A Si_C-Si_C pair in 4H-SiC in P6₃mc (4H polytype, charge +1, spin 1/2, on the hexagonal site of C and the hexagonal site of C, about Cs symmetry, nucleus: C with 4 Si at 1.81 to 1.91 Å, 3.23 Å from the atom with the most spin) was studied in DD-PBE0 on HSE06 geometries, where its isotropic ¹³C hyperfine coupling a equals 0.33 MHz, its axial ¹³C hyperfine coupling b (A∥ = a + 2b) equals 2.36 MHz and its net spin on the atom (in its Voronoi cell) equals 0.019 electrons.
The Hg_C defect in C in Fd3̄m (charge 0, spin 1, about C2v symmetry, nucleus: C with 3 C at 1.47 to 1.51 Å and 1 Hg at 1.91 Å, 3.14 Å from the atom with the most spin, mean of 2 alike) was studied in DD-PBE0 on HSE06 geometries, where its isotropic ¹³C hyperfine coupling a equals 4.78 MHz, its axial ¹³C hyperfine coupling b (A∥ = a + 2b) equals 7.85 MHz and its net spin on the atom (in its Voronoi cell) equals 0.133 electrons.